Calculated properties

## amorphous In-Ga-Zn-O (In:Ga:Zn = 3:2:1), O atom (neighbours Ga at 1.81 Å (which has 4 O), In at 2.10 Å (5 O), In at 2.18 Å (5 O), In at 2.61 Å (6 O)), defect-free, melt-quenched sample 1, broadened by 1 eV, energy scale aligned to the experimental peak of ZnO
r2SCAN with half a core hole results
remark: not checked against measurements; a learned potential made the glass
peak cross-section of the O K-edge absorption (1st of 4 peaks): 1.12 Mb
peak cross-section of the O K-edge absorption (2nd of 4 peaks): 0.89 Mb
peak cross-section of the O K-edge absorption (3rd of 4 peaks): 0.74 Mb
peak cross-section of the O K-edge absorption (4th of 4 peaks): 0.61 Mb

## amorphous Ga-Zn oxide (Ga:Zn = 5:1), O atom (neighbours Ga at 1.83 Å (which has 4 O), Ga at 1.84 Å (4 O), Zn at 2.00 Å (4 O)), defect-free, quenched sample 5, 1 eV broadening, energy scale calibrated to ZnO's measured peak
LAK with a full core hole on r2SCAN geometries results
remark: not checked against measurements; a learned potential made the glass
peak cross-section of the O K-edge absorption (1st of 2 peaks): 1.16 Mb
peak cross-section of the O K-edge absorption (2nd of 2 peaks): 0.99 Mb

## amorphous Ga-Zn oxide (Ga:Zn = 1:1), O atom (of a hydroxyl; neighbours Ga at 1.86 Å (which has 4 O), Zn at 2.02 Å (4 O); H at 0.986 Å; 0.99 Å from the defect) at interstitial H (charge +1; as a hydroxyl; nearest metals Ga at 2.3 Å, Ga at 2.3 Å, Zn at 2.4 Å, Ga at 2.7 Å and Zn at 3.0 Å), 1 eV broadening, energy scale calibrated to ZnO's measured peak
r2SCAN with a full core hole results
remark: not checked against measurements; a learned potential made the glass; includes a lasting rearrangement of the glass
peak cross-section of the O K-edge absorption (1st of 2 peaks): 1.23 Mb
peak cross-section of the O K-edge absorption (2nd of 2 peaks): 1.43 Mb

## amorphous In-Ga-Zn-O (In:Ga:Zn = 2:1:3), O atom (neighbours Ga at 1.82 Å (which has 4 O), Zn at 1.90 Å (4 O), In at 2.21 Å (6 O), In at 2.63 Å (6 O)), defect-free, melt-quenched sample 3, broadened by 1 eV, energy scale aligned to the experimental peak of ZnO
r2SCAN with a full core hole results
remark: not checked against measurements; a learned potential made the glass
peak cross-section of the O K-edge absorption (1st of 3 peaks): 1.12 Mb
peak cross-section of the O K-edge absorption (2nd of 3 peaks): 0.76 Mb
peak cross-section of the O K-edge absorption (3rd of 3 peaks): 0.40 Mb

## amorphous Ga-Zn oxide (Ga:Zn = 2:1), O atom (neighbours Ga at 1.82 Å (which has 4 O), Ga at 1.89 Å (5 O), Ga at 2.00 Å (5 O)), defect-free, quenched sample 8, 1 eV broadening, energy scale calibrated to ZnO's measured peak
r2SCAN with a full core hole results
remark: not checked against measurements; a learned potential made the glass
peak cross-section of the O K-edge absorption (1st of 3 peaks): 1.00 Mb
peak cross-section of the O K-edge absorption (2nd of 3 peaks): 0.72 Mb
peak cross-section of the O K-edge absorption (3rd of 3 peaks): 0.86 Mb

## amorphous In-Ga-Zn-O (In:Ga:Zn = 1:4:1), O atom (neighbours Ga at 1.91 Å (which has 5 O), In at 2.13 Å (5 O), In at 2.16 Å (6 O)), defect-free, melt-quenched sample 4, broadened by 1 eV, energy scale aligned to the experimental peak of ZnO
r2SCAN with half a core hole results
remark: not checked against measurements; a learned potential made the glass
peak cross-section of the O K-edge absorption (1st of 3 peaks): 1.09 Mb
peak cross-section of the O K-edge absorption (2nd of 3 peaks): 0.80 Mb
peak cross-section of the O K-edge absorption (3rd of 3 peaks): 0.67 Mb

## amorphous InGaO_x (In/Ga = 1/2), O atom (of a hydroxyl; neighbours Ga at 2.08 Å (which has 5 O), Ga at 2.13 Å (5 O), In at 2.20 Å (6 O); H at 1.000 Å; 1.0 Å from the defect) at interstitial H (charge +1; as a hydroxyl; nearest metals In at 2.5 Å, In at 2.5 Å, In at 2.7 Å, Ga at 2.7 Å and Ga at 2.7 Å), broadening width 1 eV, energies corrected to reproduce the experimental peak in ZnO
LAK with a full core hole on r2SCAN geometries results
remark: not checked against measurements; a learned potential made the glass
peak cross-section of the O K-edge absorption (1st of 2 peaks): 0.97 Mb
peak cross-section of the O K-edge absorption (2nd of 2 peaks): 1.42 Mb

## low-density amorphous structure of InGaZnO4 at 5.24 grams per cubic centimetre, O atom (neighbours Ga at 1.88 Å (which has 4 O), Zn at 1.95 Å (4 O), In at 2.13 Å (6 O), Zn at 2.16 Å (4 O)), defect-free, melt-quenched sample 7, broadened by 1 eV, energy scale aligned to the experimental peak of ZnO
r2SCAN with a full core hole results
remark: not checked against measurements; a learned potential made the glass
peak cross-section of the O K-edge absorption (1st of 2 peaks): 0.84 Mb
peak cross-section of the O K-edge absorption (2nd of 2 peaks): 1.05 Mb

## amorphous In-Ga oxide (In:Ga = 1:1), O atom (neighbours Ga at 1.89 Å (which has 5 O), Ga at 1.89 Å (5 O), In at 2.17 Å (6 O)), defect-free, quenched sample 8, 1 eV broadening, energy scale calibrated to ZnO's measured peak
r2SCAN with a full core hole results
remark: not checked against measurements; a learned potential made the glass
peak cross-section of the O K-edge absorption (1st of 3 peaks): 1.16 Mb
peak cross-section of the O K-edge absorption (2nd of 3 peaks): 0.67 Mb
peak cross-section of the O K-edge absorption (3rd of 3 peaks): 0.87 Mb

## amorphous InZnO_x (In/Zn = 2/1), O atom (neighbours In at 2.15 Å (which has 6 O), In at 2.16 Å (5 O), In at 2.22 Å (6 O), Zn at 2.39 Å (5 O)), defect-free, melt-quenched sample 5, broadened by 1 eV, energy scale aligned to the experimental peak of ZnO
r2SCAN with half a core hole results
remark: not checked against measurements; a learned potential made the glass
peak cross-section of the O K-edge absorption (1st of 3 peaks): 1.15 Mb
peak cross-section of the O K-edge absorption (2nd of 3 peaks): 0.85 Mb
peak cross-section of the O K-edge absorption (3rd of 3 peaks): 0.52 Mb

## amorphous In-Ga oxide (In:Ga = 3:1), O atom (neighbours Ga at 2.10 Å (which has 5 O), In at 2.20 Å (5 O), In at 2.21 Å (5 O), In at 2.21 Å (6 O)), defect-free, quenched sample 8, 1 eV broadening, energy scale calibrated to ZnO's measured peak
r2SCAN with a full core hole results
remark: not checked against measurements; a learned potential made the glass
peak cross-section of the O K-edge absorption (1st of 3 peaks): 1.35 Mb
peak cross-section of the O K-edge absorption (2nd of 3 peaks): 0.76 Mb
peak cross-section of the O K-edge absorption (3rd of 3 peaks): 0.72 Mb

## amorphous InGaO_x (In/Ga = 2/1), O atom (neighbours Ga at 1.86 Å (which has 4 O), In at 2.06 Å (6 O), In at 2.09 Å (6 O)), defect-free, melt-quenched sample 7, broadened by 1 eV, energy scale aligned to the experimental peak of ZnO
r2SCAN with a full core hole results
remark: not checked against measurements; a learned potential made the glass
peak cross-section of the O K-edge absorption (1st of 2 peaks): 0.84 Mb
peak cross-section of the O K-edge absorption (2nd of 2 peaks): 0.88 Mb

## amorphous InZnO_x (In/Zn = 5/1), O atom (neighbours In at 2.08 Å (which has 5 O), Zn at 2.11 Å (4 O), In at 2.20 Å (5 O), In at 2.36 Å (6 O); 2.85 Å from the defect) at an O vacancy (charge 0; the missing O was bonded to 2 In and 1 Zn; nearest metals Zn at 1.7 Å, In at 2.1 Å, In at 2.5 Å, Zn at 2.7 Å and In at 3.0 Å), broadening width 1 eV, energies corrected to reproduce the experimental peak in ZnO
r2SCAN with a full core hole results
remark: not checked against measurements; a learned potential made the glass; it may ionize in a larger cell
peak cross-section of the O K-edge absorption (1st of 3 peaks): 1.24 Mb
peak cross-section of the O K-edge absorption (2nd of 3 peaks): 0.58 Mb
peak cross-section of the O K-edge absorption (3rd of 3 peaks): 0.38 Mb

## amorphous In-Ga-Zn-O (In:Ga:Zn = 1:3:6), O atom (neighbours Ga at 1.84 Å (which has 4 O), Zn at 1.96 Å (4 O), In at 2.16 Å (5 O)), defect-free, melt-quenched sample 7, broadened by 1 eV, energy scale aligned to the experimental peak of ZnO
r2SCAN with half a core hole results
remark: not checked against measurements; a learned potential made the glass
peak cross-section of the O K-edge absorption (1st of 2 peaks): 0.97 Mb
peak cross-section of the O K-edge absorption (2nd of 2 peaks): 1.19 Mb

## amorphous In-Ga-Zn-O (In:Ga:Zn = 4:1:1), O atom (neighbours Ga at 1.85 Å (which has 4 O), In at 2.02 Å (5 O), In at 2.09 Å (5 O)), no defects, quench no. 6, restructured to lower energy, spectral broadening 1 eV, energy calibration based on the experimental peak position of ZnO
LAK with a full core hole on r2SCAN geometries results
remark: not checked against measurements; a learned potential made the glass
peak cross-section of the O K-edge absorption (1st of 3 peaks): 0.79 Mb
peak cross-section of the O K-edge absorption (2nd of 3 peaks): 0.96 Mb
peak cross-section of the O K-edge absorption (3rd of 3 peaks): 0.31 Mb

## amorphous In-Ga-Zn-O (In:Ga:Zn = 2:3:1), O atom (neighbours Ga at 1.90 Å (which has 4 O), Ga at 1.90 Å (4 O), Zn at 2.00 Å (4 O), Zn at 2.15 Å (4 O)), defect-free, melt-quenched sample 8, broadened by 1 eV, energy scale aligned to the experimental peak of ZnO
r2SCAN with a full core hole results
remark: not checked against measurements; a learned potential made the glass
peak cross-section of the O K-edge absorption (1st of 2 peaks): 1.34 Mb
peak cross-section of the O K-edge absorption (2nd of 2 peaks): 0.74 Mb

## amorphous In-Zn oxide (In:Zn = 1:1), O atom (neighbours Zn at 1.92 Å (which has 4 O), In at 2.10 Å (5 O), In at 2.11 Å (6 O)), defect-free, quenched sample 5, 1 eV broadening, energy scale calibrated to ZnO's measured peak
r2SCAN with a full core hole results
remark: not checked against measurements; a learned potential made the glass
peak cross-section of the O K-edge absorption (1st of 3 peaks): 0.76 Mb
peak cross-section of the O K-edge absorption (2nd of 3 peaks): 0.86 Mb
peak cross-section of the O K-edge absorption (3rd of 3 peaks): 0.30 Mb